Simulation summary

| Formula | Space group | Case | Functional | Remark | Result |
|---|---|---|---|---|---|
| InP (F-43m) with C replacing 3.12% of the P atoms (6.1×10²⁰ cm⁻³) | - | periodic impurity array (q = 0), undoped r2SCAN+rVV10 latt. params., w/o SOC | LAK on r2SCAN geometries | the same calculation in HSE06 missed its lab check | computed Eg(charged) − Eg(neutral) for the undoped host with as many holes in jellium 0.009 eV; absorption-edge blueshift for the pristine host with as many holes and a uniform compensating background 0.324 eV; optical mass m_opt with the acceptors replaced by host atoms and jellium at the same hole count 0.554 m₀; unscreened plasma energy Ep of the host crystal with the same hole density compensated by jellium instead of dopant ions 1.24 eV |
| In-Ga-Zn oxide (amorphous, 1:1:4 metal atomic ratio) | - | O atom (bonded to 2 In and 1 Zn; 2.69 Å from the defect) at an O vacancy (charge +2; the missing O was bonded to 1 In, 1 Ga and 2 Zn; nearest metals Ga at 2.0 Å, Zn at 2.1 Å, Zn at 2.6 Å, In at 2.7 Å and Zn at 3.2 Å) | r²SCAN | such values missed their lab check; a learned potential made the glass; includes a lasting rearrangement of the glass | electric quadrupole coupling constant C_Q of the O-17 nucleus 4.80 MHz; EFG asymmetry parameter η 0.75 |
| CdS (cadmium sulfide) | P6_3mc, hexagonal | gallium on a cadmium site at an I2-type (0001) stacking fault, net charge +1 e | r²SCAN | - | Bader charge on Ga at the site closest to the fault plane 1.34 e; shortest interatomic distance from Ga at the site adjacent to the fault plane (closest site) 2.319 angstrom; net atomic charge of Ga from Bader analysis, far from the fault 1.35 e; nearest-neighbor distance of Ga far from the fault 2.319 angstrom |
| underdense amorphous InGaZnO4 of density 5.24 g/cm³ | - | O atom (bonded to 2 In and 2 Zn; 3.37 Å from the defect) at an O vacancy holding two H (charge +2; as one H on metal and a hydroxyl; the missing O was bonded to 1 In, 1 Ga and 1 Zn; nearest metals Ga at 1.6 Å, Zn at 2.0 Å, Zn at 3.0 Å, In at 3.0 Å and In at 3.6 Å) | r²SCAN | such values missed their lab check; a learned potential made the glass | electric quadrupole coupling constant C_Q of the O-17 nucleus -3.15 MHz; EFG asymmetry parameter η 0.78 |
| amorphous SiO2 with 4.1 OH per nm² | - | reaction O-[C3H9Si]* + HfCp(NMe2)3 → O-Hf(C5H5)(NMe2)2* + [C3H9Si]NMe2 (HfCp(NMe2)3 = (cyclopentadienyl)tris(dimethylamido)hafnium) at a full inhibitor layer of (dimethylamino)trimethylsilane (bound by SiMe3(NMe2) + H* → SiC3H9* + C2H7N; 2.8 per nm²), less one molecule per cell,, 1.45 nm² cell, gas at 10 Pa | transition-state theory on r2SCAN+rVV10 | not checked against measurements; one patch of a glass that a learned potential made; the slab has a lower form; with estimated vibrations | log10(net TOF / s⁻¹) at 150 °C, without competing reactions -26.5; log10(net TOF / s⁻¹) at 250 °C, without competing reactions -22.1; log10(net TOF / s⁻¹) at 350 °C, without competing reactions -19.2 |
| amorphous HfF4 | - | reaction HfCl4* → Hf vacancy + HfCl4(g) at a top Hf atom (originally bonded to 6 F), 1.39 nm² cell | HSE06-D3(BJ)//r2SCAN+rVV10 | not checked against measurements; a state may be metastable; one site of one small amorphous model | energy cost of releasing the etch product from the surface into the gas phase 1.97 eV |
| single-atom Rh on a free-standing graphene monolayer with a 4-atom vacancy (central C + 3 first neighbours) | - | adsorbed state, 68-atom supercell of the sheet | r2SCAN+rVV10 | - | adatom-side work function 4.84 eV |
| amorphous In-Ga-Zn oxide (In:Ga:Zn = 4:2:3) | - | Zn atom (bonded to 3 O and 1 H; to 4 O without the defect; 1.94 Å from the defect) at an O vacancy holding two H (charge +2; as one H on metal and a hydroxyl; the missing O was bonded to 1 In, 1 Ga and 2 Zn; nearest metals Ga at 1.8 Å, Zn at 2.1 Å, In at 2.5 Å, Zn at 2.9 Å and Zn at 3.5 Å) | r²SCAN | such values missed their lab check; a learned potential made the glass | nuclear quadrupole coupling constant C_Q of ⁶⁷Zn -38.8 MHz; EFG asymmetry parameter η 0.59 |
| Ta (tantalum) | Im-3m, cubic | unsupported 0.67-nm-thick nanosheet with (111) faces, made, 7 ML thick | r²SCAN | magnetic here, unlike the bulk, perhaps spuriously; functionals differ widely on its moments | density of states at the Fermi level 0.550 states/(eV atom) |
| amorphous HfO2 with a surface OH density of 6.7 nm⁻² | - | C atom (bonded to 3 H and C; the lower in binding energy of 2 such) of intact adsorbed iPrOH, adsorption density 0.84 nm⁻² | r2SCAN ΔSCF on r2SCAN+rVV10 geometries | not checked against measurements; one small patch, and a learned potential made the glass | core-level C 1s binding-energy shift (relative to C bonded to 3 H and C in gaseous iPrOH) -1.01 eV; initial-state part of the C 1s shift (relative to C bonded to 3 H and C in gaseous iPrOH) 0.19 eV; final-state (screening) part of the C 1s shift (relative to C bonded to 3 H and C in gaseous iPrOH) -1.20 eV |
| surface decomposition of Al(C2H5)Br2* to Al(C2H5)Br* + Br* on the Al termination of Al3Ti(110) | - | - | RPBE//rev-vdW-DF2 | this method puts whole depositions too far uphill | ΔE_rxn (species adsorbed separately) 0.02 eV |
| scission of the Si-N bond of Si(NHSiH3)2F-NHSiH3 (a Si3N4 model cluster) by HF2⁻ in aqueous solution | - | 3 extra explicit H2O, [etchant] = 1 M, associative pathway | LC-ωPBE-D3(BJ)/SMD//B3LYP-D4 | this method missed its lab check; the change with temperature is unreliable; ωB97M-V's Si-N barriers are far below those from measured etch rates | log10(k_Eyring/s⁻¹) per bond at 80 °C with 1 mol/L etchant 4.3 |
| clean TiN(100) | - | bis(tert-butylimido)bis(dimethylamido)molybdenum adsorbed on a full inhibitor layer of aniline (bound by aniline → C6H6N* + ½ H2; 4.5 per nm²), simulation cell cross-section 1.78 nm² | transition-state theory on optB88-vdW//r2SCAN+rVV10 | not checked against measurements; its electronic state is in doubt; with estimated vibrations | base-10 logarithm of the rate constant for desorption of the intact molecule in s⁻¹ at 150 °C 9.8; base-10 logarithm of the rate constant for desorption of the intact molecule in s⁻¹ at 250 °C 11.7; base-10 logarithm of the rate constant for desorption of the intact molecule in s⁻¹ at 350 °C 13.0 |
| C on O's site near the interface of amorphous Al2O3 on amorphous InGaZnO4 | - | 1.2 Å into the amorphous InGaZnO4 from interface 1 | HISS | one site in one model; shallow levels aren't counted; includes a wider rearrangement of the stack | lowest-formation-energy charge state across the whole amorphous InGaZnO4 band gap 4 e |
| clean Ru(10-10) | - | reaction BuSH → C4H9S* + H* (by C-H scission; BuSH = butanethiol), simulation cell cross-section 0.92 nm² | optB88-vdW//r2SCAN+rVV10 | not checked against measurements; its electronic state is in doubt; r2SCAN+rVV10's magnetism here may be an artefact | reaction energy to the adsorbed products, relative to the separated reactants -2.06 eV |
| gas-phase ion-pair formation e⁻ + AlMe(OH2) → Al(OH2)⁺ + CH3⁻ + e⁻ | - | - | r2SCAN-D4//ωB97X-D3(BJ) | not checked against measurements | 0 K thermochemical limit for the reaction 8.16 eV |
| a stack of MoS2, MoS2 and WS2 (bottom to top) in AbA BaB CbC stacking | - | sites lettered from the bottom, anions in capitals, strained to a common lattice | optB86b-vdW | not checked against measurements | vacuum-aligned VBM (upper-side vacuum) -5.466 eV; energy of the conduction band bottom with the top-side vacuum level set to zero -4.346 eV |
| aluminum-doped HfO2, antipolar orthorhombic phase (Pbca), 6.25% of cation sites doped, 1.56% of oxygen sites vacant as compensation | - | film constrained in plane to the (001) net of the polar phase, biaxially strained by -2%, own lowest-energy orientation, alloy modeled by one Hf30Al2O63 SQS | HSE06 on r2SCAN+rVV10 geometries | not checked against measurements | energy of the highest filled state with respect to the polar Pca2_1 film's, with the anions as the alignment reference -0.02 eV; conduction band minimum relative to that of the polar Pca21 film (aligned at the anions) -0.22 eV |
| hydrogenated amorphous silicon carbide (SiC:H) with 42% H (modelled as Si40C44H60) | - | reaction Si-C + HF → Si-F + H-C of one molecule with one Si-C bond, at one 1.92 Å bond picked as typical, with the attacked Si bonded to 4 C, and the leaving C to 2 H and 2 Si at angles of 103°, 109° and 120° to the bond | r2SCAN+rVV10 | not checked against measurements; the glass is a bond-switching model | encounter complex energy relative to the infinitely separated molecule and glass 0.40 eV |
| bilayer of α-In2Se3 (fourfold side down) sliding from AbBcA BcCaB to AbBcA CaAbC stacking | - | bottom-up stacking notation, uppercase anions | LDA | not checked against measurements; rough, as the gap is nearly or fully closed; a layer's own planes slip at some shifts, so it may keep its form only by symmetry | Δ(V_vac,top − V_vac,bottom) 14.6 mV; half the magnitude of the change in 2D out-of-plane polarization on switching 0.064 pC/m; peak interlayer shear stress (out of AbBcA BcCaB stacking) 477 MPa |
| bare RuAl(110) | - | surface Ru atom (bonded to H, 6 Al and 4 Ru, and to Si of the adsorbate; 0.1 Å above the adsorbate-free surface's top heavy atom) beside reacted SiH2I2 (split into SiH (on Ru), H (on Ru), I (on Ru) and I (on Al and Ru)), coverage 1.00 per nm² | PBEsol ΔSCF on r2SCAN+rVV10 geometries | its lab check passed, but had no case like this; its calibration, in a metal, may not carry over; other products may be lower | BE(Ru 3d5/2) relative to the Fermi edge with single-line experimental calibration 279.02 eV |
| La-doped ferroelectric HfO2 (Pca21, 6.25% cation substitution, 1.56% of O sites vacant for charge compensation) with dopants filling adjacent (001) cation planes one after another | - | stress-free conditions, Hf30La2O63 computational cell, concerted polarization reversal of the whole cell via the tetragonal state | LDA | the same calculation in r2SCAN+rVV10 missed its lab check; the tetragonal structure is distorted; real films switch at far lower fields | intrinsic switching field from the maximum slope of the energy path, forward 15.7 MV/cm; intrinsic coercive field for backward switching, from the steepest slope of the energy path 7.6 MV/cm |
| C2H2O2S dianion in water | - | singlet; ligand, in any protonation state: thioglycolate | B3LYP-D4/C-PCM with no outer waters | - | zero point energy EZP 104.7 kJ mol⁻¹ |
| gaseous SiBrI3 | - | name: bromotriiodosilane | binary-encounter-Bethe (BEB) theory on Hartree-Fock orbitals with an ωB97M-V threshold | not checked against measurements | peak total electron-impact ionisation cross-section 21.5 Å²; electron energy at the peak of the ionisation cross section 56 eV |